{"compound": "Cd3Zn3S5Se", "space_group": "P3m1", "method": "PBEsol", "effective mass of electrons [m_0]": 0.12}
{"compound": "Li2NbO6Ta", "space_group": "No. 146", "system": "-3% [0001] uniaxial strain", "method": "PBEsol", "remark": "doubtful", "effective mass of electrons [m_0]": 1.34}
{"compound": "ordered SnS1.5Se0.5", "space_group": "No. 8", "method": "PBE+D3(BJ)", "remark": "doubtful", "effective mass of electrons [m_0]": 0.33}
{"compound": "paraelectric LiNbO3", "method": "mBJ", "effective mass of electrons [m_0]": 0.71}
{"compound": "BAlN2", "space_group": "P-4m2", "method": "r2SCAN", "effective mass of electrons [m_0]": 0.42}
{"compound": "Al5As7In2", "space_group": "No. 119", "system": "+3% biaxial strain parallel to (110)", "method": "PBEsol", "effective mass of electrons [m_0]": 0.06}
{"compound": "InS", "space_group": "No. 12", "method": "rev-vdW-DF2", "effective mass of electrons [m_0]": 0.26, "lab value": "InS (orthorhombic, Pnnm): electron mass = 0.4 m_e"}
{"compound": "β-tridymite O2Si", "method": "GLLB-SC", "effective mass of electrons [m_0]": 0.62, "lab value": "O2Si (amorphous): electron mass = 0.5 m_e (film, tunnelling effective mass, thermally grown thin oxide, Fowler-Nordheim tunnelling)"}
{"compound": "MgV2O6", "space_group": "C2/m", "system": "at 8 GPa", "method": "PBEsol", "remark": "doubtful", "effective mass of electrons [m_0]": 3.06}
{"compound": "PdTe2", "system": "ultrathin sheet, strained +2% along both in-plane axes", "method": "LDA+SOC", "effective mass of electrons [m_0]": 0.42}
{"compound": "O5TaV", "space_group": "No. 6", "system": "under 6 GPa", "method": "LDA", "effective mass of electrons [m_0]": 1.09}
{"compound": "GeO8Si2Sn", "space_group": "No. 47", "method": "r2SCAN+rVV10", "effective mass of electrons [m_0]": 0.32}